Calculated properties

Crystal, Functional, Remark, Thermochemical threshold energy at 0 K [eV]
the gas-phase dissociative ionization e⁻ + Se(NH2)(NHtBu) → Se(NHtBu) + NH2⁺ + 2 e⁻, PBE0-D3(BJ)//ωB97X-D3(BJ), not checked against measurements, 13.25